Computed values

compound & symmetry & method & result \\
\hline
Rh$_{2}$Se$_{2}$BrCl & Cm & r2SCAN+rVV10 & electron effective mass m* (in-plane) 0.45 m₀; density of states effective mass for electrons 1.0 m₀; N$_{C}$ (300 K) 2.6e+19 per cm³; energy distance from the lowest conduction band to the next 0.40 eV; effective mass of holes 1.4 m₀; in-plane hole effective mass 1.5 m₀ \\
Tl2VIBr5 & Imm2 & r2SCAN+U+rVV10 & electron effective mass m* (in-plane) 1.2 m₀; density of states effective mass for electrons 2.3 m₀; N$_{C}$ (300 K) 8.5e+19 per cm³; gap to the next-higher conduction band in the same spin channel 0.10 eV; effective mass of holes 0.86 m₀; in-plane hole effective mass 0.92 m₀ \\
BiO(NO3) & Pcca & r2SCAN+rVV10 & electron effective mass m* (in-plane) 1.4 m₀; density of states effective mass for electrons 3.4 m₀; N$_{C}$ (300 K) 1.6e+20 per cm³; energy distance from the lowest conduction band to the next 0.08 eV; effective mass of holes 6.0 m₀; in-plane hole effective mass 6.3 m₀ \\
BSe & Fmm2 & r2SCAN+rVV10 & electron effective mass m* (in-plane) 0.31 m₀; density of states effective mass for electrons 1.4 m₀; N$_{C}$ (300 K) 4e+19 per cm³; energy distance from the lowest conduction band to the next 0.89 eV; effective mass of holes 0.62 m₀; in-plane hole effective mass 1.9 m₀ \\
AuI & Cmme & r2SCAN+rVV10 & electron effective mass m* (in-plane) 0.58 m₀; density of states effective mass for electrons 1.3 m₀; N$_{C}$ (300 K) 3.8e+19 per cm³; energy distance from the lowest conduction band to the next 0.00 eV; effective mass of holes 0.42 m₀; in-plane hole effective mass 0.35 m₀ \\
C2H14N2Nd2O16S4 & P21/c & r2SCAN+rVV10 & electron effective mass m* (in-plane) 1.8 m₀; density of states effective mass for electrons 4.1 m₀; N$_{C}$ (300 K) 2.1e+20 per cm³; energy distance from the lowest conduction band to the next 0.00 eV; effective mass of holes 18 m₀; in-plane hole effective mass 14 m₀ \\
SrSnO$_{2}$ & Pmmn & r2SCAN+rVV10 & electron effective mass m* (in-plane) 0.50 m₀; density of states effective mass for electrons 4.1 m₀; N$_{C}$ (300 K) 2.1e+20 per cm³; energy distance from the lowest conduction band to the next 0.00 eV; effective mass of holes 2.0 m₀; in-plane hole effective mass 1.5 m₀ \\
Cu$_{3}$(SeO$_{3}$)$_{2}$I$_{2}$ & C2/m & r2SCAN+rVV10 & electron effective mass m* (in-plane) 1.1 m₀; density of states effective mass for electrons 1.5 m₀; N$_{C}$ (300 K) 4.6e+19 per cm³; gap to the next-higher conduction band in the same spin channel 0.03 eV; effective mass of holes 2.3 m₀; in-plane hole effective mass 1.9 m₀ \\
CaAu2SnSe4 & I222 & r2SCAN+rVV10 & electron effective mass m* (in-plane) 0.34 m₀; density of states effective mass for electrons 0.58 m₀; N$_{C}$ (300 K) 1.1e+19 per cm³; energy distance from the lowest conduction band to the next 1.12 eV; effective mass of holes 0.75 m₀; in-plane hole effective mass 0.82 m₀ \\
In$_{2}$GaF$_{5}$ & C2/c & r2SCAN+rVV10 & electron effective mass m* (in-plane) 0.52 m₀; density of states effective mass for electrons 0.88 m₀; N$_{C}$ (300 K) 2.1e+19 per cm³; energy distance from the lowest conduction band to the next 0.40 eV; effective mass of holes 1.5 m₀; in-plane hole effective mass 1.1 m₀ \\
SmTeI & Pmmn & r2SCAN+rVV10 & electron effective mass m* (in-plane) 0.70 m₀; density of states effective mass for electrons 1.7 m₀; N$_{C}$ (300 K) 5.4e+19 per cm³; energy distance from the lowest conduction band to the next 0.00 eV; effective mass of holes 0.59 m₀; in-plane hole effective mass 0.40 m₀ \\
C7H9CoNO7 & #2 & r2SCAN+U+rVV10 & electron effective mass m* (in-plane) 7.9 m₀; density of states effective mass for electrons 7.4 m₀; N$_{C}$ (300 K) 5e+20 per cm³; gap to the next-higher conduction band in the same spin channel 0.25 eV; energy distance to the bottom of the conduction band of opposite spin 0.02 eV; effective mass of holes 2.9 m₀ \\
ScTaS$_{4}$ & C2/m & r2SCAN+rVV10 & electron effective mass m* (in-plane) 0.28 m₀; density of states effective mass for electrons 0.64 m₀; N$_{C}$ (300 K) 1.3e+19 per cm³; energy distance from the lowest conduction band to the next 1.17 eV; effective mass of holes 0.65 m₀; in-plane hole effective mass 1.3 m₀ \\
HgSeCl & P-1 & r2SCAN+rVV10 & electron effective mass m* (in-plane) 0.23 m₀; density of states effective mass for electrons 0.43 m₀; N$_{C}$ (300 K) 7.2e+18 per cm³; energy distance from the lowest conduction band to the next 1.05 eV; effective mass of holes 0.46 m₀; in-plane hole effective mass 0.34 m₀ \\
NpOBr$_{2}$ & Cm & r2SCAN+rVV10 & electron effective mass m* (in-plane) 5.2 m₀; density of states effective mass for electrons 11 m₀; N$_{C}$ (300 K) 9e+20 per cm³; gap to the next-higher conduction band in the same spin channel 0.14 eV; effective mass of holes 7.8 m₀; in-plane hole effective mass 5.2 m₀ \\
HfGeTe4 & Cmc21 & r2SCAN+rVV10 & electron effective mass m* (in-plane) 0.36 m₀; density of states effective mass for electrons 0.67 m₀; N$_{C}$ (300 K) 1.4e+19 per cm³; energy distance from the lowest conduction band to the next 0.00 eV; effective mass of holes 0.46 m₀; in-plane hole effective mass 0.44 m₀ \\